Computed values

r2SCAN predicts that NaBaPdH<sub>3</sub> (space group No. 194) has an electron effective mass of 0.52 m_e.